First-principles data

compound & symmetry & case & functional & remark & calculated minimum direct band gap [eV] \\
\hline
Cs2NaInH6 & Fm-3m, No. 225 & at a pressure of 4.5 GPa & evGW@r²SCAN & - & 4.439 \\
Ba2AuP & R-3m, No. 166 & - & WC & - & 0.584 \\
Sc2ZnHfO6 & R3, No. 146 & - & DD-r²SCANH & - & 7.082 \\
TlAgCd2F4Cl2 & I4mm, No. 107 & at a pressure of 1 GPa & HSE06 & doubtful: it relaxed to a cell whose proportions differ from the given one's by over 8% & 4.379 \\